DFT results

formula & space group & system & theory & remark & result \\
\hline
ordered Cs1.25K0.75S0.5Se0.5 & Cm, no. 8 & -1.2% [100] uniaxial strain & PBEsol & - & lowest zone-center optical phonon frequency (negative if imaginary) 34.05 cm⁻¹; average high-frequency dielectric constant 3.555; n_avg (long-wavelength limit, mean over directions) 1.885 \\
Zr2VFe3 & R-3m & at 8 GPa & r2SCAN+rVV10 & doubtful & V/N 14.3 Å3/atom \\
TiPd5Si4 & P4/mmm & - & r2SCAN+D3(BJ)-ATM & - & DOS near E_F (about ±0.2 eV) 0.476 states/eV per atom; DOS spin polarization near E_F 2.75 %; maximum atom-resolved spin moment 0.909 Bohr magnetons \\
ordered Cd0.75Zn0.25S0.5Te0.5 & P3m1, no. 156 & under 4.5 GPa pressure & PBEsol & doubtful: the gap is so narrow that the bands may be crossed or inverted & calculated bandgap 0.11 eV \\